Calculated properties

| crystal | case | functional | remark | transition-state energy relative to that on the clean surface, both referenced to the gas phase [eV] |
|---|---|---|---|---|
| reaction Ru(tmm)(CO)3* → Ru(tmm)(CO)2* + CO* on Ru(0001) precovered with 1.9 tmm per nm² | 1.59 nm² cell, tmm: trimethylenemethane | optB88-vdW//rev-vdW-DF2 | the same calculation in rev-vdW-DF2 missed its lab check on clean surfaces' barriers; the clean surface's value is doubtful | 0.04 |
| MoCl5* → MoCl4* + Cl* on Mo(110) already carrying 5.3 × 10¹⁴ NH/cm² | 1.12 nm² cell | rev-vdW-DF2 | this method missed its lab check on clean surfaces' barriers; the layer rearranges into a higher form than its reference, and a lower one may exist; the clean surface's value is doubtful; further bonds break past the saddle | 0.44 |
| the reaction HCOOH* → HCOO* + H* on Rh(111) precovered with 1.9 (Cp) per nm² | 1.57 nm² cell | RPBE//rev-vdW-DF2 | the clean surface's cell may differ in width | -0.03 |
| HCl* → Cl* + H* on Cl-precovered Ir(111) (6.8 Cl atoms/nm²) | 1.03 nm² cell | r2SCAN+rVV10//rev-vdW-DF2 | the same calculation in rev-vdW-DF2 missed its lab check on clean surfaces' barriers; it binds differently on the clean surface | 0.04 |
| reaction Cu(acac)2* → Cu(acac)* + acac* on Al-terminated θ-CuAl2(001) precovered with 2.7 CH3CH(CH2)CH3 per nm² | 1.83 nm² cell, acac: acetylacetonate | rev-vdW-DF2 | this method missed its lab check on clean surfaces' barriers; the surface itself rearranges; the layer rearranges into a higher form than its reference, and a lower one may exist; the search may have missed a lower arrangement of the layer; the clean surface's value is doubtful | 0.16 |
| the reaction Ni(acac)* → Ni* + acac* on Al/Ni-terminated NiAl(110) precovered with 12.8 Al per nm² | 0.94 nm² cell, acac: acetylacetonate | optB88-vdW//rev-vdW-DF2 | the same calculation in rev-vdW-DF2 missed its lab check on clean surfaces' barriers; it binds differently on the clean surface | -2.21 |